DFT results

DFT-PBEsol predicts that Cd2Pb8Se3STe6 [Pm] (remark: doubtful: the cells may differ in a second way, such as a distortion that only some of them made, so their differences needn't come from the stated change) has a volume of 32.5 Å³ per atom. DFT-PBEsol gives LaTaO4 [Cmc21] (+0.75% shear strain between [001] and [100]) (remark: doubtful) a hole mass (harmonic mean over directions) of 2.327 m_e. PET-OMAD-S (machine-learned potential) predicts that BaGa6 [Cmcm, no. 63] has a shear modulus (Hill average) of 16.77 GPa, a Young's modulus (Hill average) of 45.23 GPa, a Poisson's ratio (Hill average) of 0.348, a longitudinal speed of sound in a polycrystal of 3.420 km/s, a transverse speed of sound in a polycrystal of 1.650 km/s and an elastic Debye temperature of 198.9 K. PET-MAD-S 1.6 (machine-learned potential) predicts that BaAg2AlTe4 [I-42m, no. 121] has a bulk modulus of 36 GPa.